Computed values

When GaAl<sub>3</sub>SbAs<sub>3</sub> [P3m1, no. 156] (biaxial ε<sub>∥</sub> = +1.2%, (0001) plane) is calculated with PBEsol, the energy relative to the unstrained structure is 2.982 meV atom⁻¹ and the average in-plane stress (tensile positive) is 1.647 GPa.
When Ga<sub>2</sub>Al<sub>5</sub>N<sub>4</sub>Bi<sub>3</sub> [R3m, no. 160] is calculated with r2SCAN, the crystallographic density D<sub>x</sub> is 6.367 g/cc, the average nearest-neighbour interatomic distance is 2.185 Å, the length of lattice vector a is 3.153 Å, the lattice parameter c is 86.99 Å and the average of the 4 shortest interatomic distances from the N site is 1.923 Å.
We ran r2SCAN on a two-dimensional structure of Ti<sub>2</sub>MoS<sub>6</sub> and found that its average nearest-neighbour interatomic distance is 2.409 Å, its geometric thickness (center to center of the outermost atoms) is 3.014 Å, its length of lattice vector a is 5.721 Å and its average of the 6 shortest interatomic distances from the Ti site is 2.447 Å.
We ran HSE06 on Ni<sub>5</sub>In<sub>3</sub> [Cmmm, no. 65] and found that its enthalpy of formation is -0.11 eV/atom.
When Os<sub>2</sub>Sb<sub>2</sub>TeS [P-1, no. 2] (-3.6% uniaxial deformation along [010], cell otherwise fixed) is calculated with OFR2, the calculated smallest valence-to-conduction band gap at the same k-point is 0.912 eV.
When TiNi<sub>6</sub>Pb [P4/mmm, no. 123] is calculated with PBEsol, the enthalpy of formation is -0.20 eV/atom.
When MgSc2S4 [R-3m] is calculated with PET-OMat-S+D3(BJ) (machine-learned potential), the Hill shear modulus is 5.45 GPa, the E<sub>VRH</sub> is 15.53 GPa, the c<sub>11</sub> is 71.83 GPa, the c<sub>12</sub> is 41.39 GPa, the c<sub>13</sub> is 41.88 GPa and the c<sub>33</sub> is 33.41 GPa.
We ran MACE-MPA-0 (machine-learned potential) on La<sub>2</sub>Si<sub>2</sub>O<sub>7</sub> [C2/m, no. 12] and found that its bulk modulus B is 112 GPa.
We ran LDA on ZrAg2Ga [Fm-3m] and found that its density of electronic states g(E) within roughly 0.2 eV on either side of the Fermi level is 0.334 states/eV per atom and its mean Fermi velocity ⟨v<sub>F</sub>⟩ is 7.045 10⁵ m/s.
When LiCa5Cd5Sn [Imm2] is calculated with MACE-MPA-0 (machine-learned potential), the enthalpy of formation is -0.38 eV/atom.
We ran r2SCAN on Sr3Ga2O6 [R-3c] and found that its V/N is 15.6 Å^3/atom.
When IrTeBr [C2/m, no. 12] is calculated with PET-OMat-S+D3(BJ) (machine-learned potential) (remark: without LO-TO splitting), the highest phonon wavenumber at q = 0 (without LO–TO splitting) is 215 cm-1.
We ran mBEEF on Ti2TaV3C4 [P-3m1] (at 8 GPa) and found that its density of electronic states g(E) within roughly 0.2 eV on either side of the Fermi level is 0.445 states/eV per atom, its spin polarization near E<sub>F</sub> is 19.01 % and its maximum local spin moment is 1.062 μB.
When Hg<sub>3</sub>BeTe<sub>4</sub> [R3m, no. 160] is calculated with PET-OMAD-S (machine-learned potential), the V/N is 31.4 Å^3/atom.
We ran OFR2 on L12 ZrPt<sub>3</sub> [Pm-3m, no. 221] and found that its density of electronic states g(E) within roughly 0.2 eV on either side of the Fermi level is 0.168 states/eV per atom.
We ran WC on V<sub>5</sub>RuSi<sub>2</sub> [P-4m2, no. 115] and found that its calculated band gap is 0.00 eV.